DFT results

With r²SCAN+rVV10, we obtain for bis(cyclopentadienyl)cobalt adsorbed on clean cobalt (0001) surface (0.84 nm² cell) (remark: crowded by its periodic images; the adsorbed molecule has a nearly broken bond) a shortest Co–Co distance between the molecule and the surface of 2.20 Å, a shortest C–Co distance between the molecule and the surface (C in the molecule, Co in the surface) of 2.12 Å, a maximum fractional increase in the molecule's Co-C bond length upon adsorption of 62 % and a net QTAIM (Bader) charge of the adsorbed species of -0.74 e.